DFT results

At the r2SCAN+D3(BJ) level, Cu2InGaSe4 in I-4 shows a minimum optical phonon frequency ω_min at the Γ point (imaginary modes negative) of 53.05 cm-1, a mean electronic dielectric constant ε∞ of 7.081 and a direction-averaged n(0) of 2.661.
According to EAM (force field), PtCuAl in Imm2, No. 44 (remark: doubtful: it relaxed to a cell whose proportions differ from the given one's by over 8%; without LO-TO splitting) has a highest phonon wavenumber at q = 0 (without LO–TO splitting) of 285 cm-1.
At the vdW-DF2 level, SnGe5Si2 in Cmm2, No. 35 (+4.5% biaxial strain in the (001) plane, other dimensions held) shows a density of states N(E) averaged over approximately EF ± 0.2 eV of 0.098 states/eV per atom, a strain energy of 31.07 meV per atom and an average in-plane normal stress (+ tensile, − compressive) of 3.822 GPa.
According to MACE-MPA-0 (machine-learned potential), AgCuGa2O4 in P-6m2, No. 187 (at 3 GPa) has an atomic volume of 11.7 A^3/atom.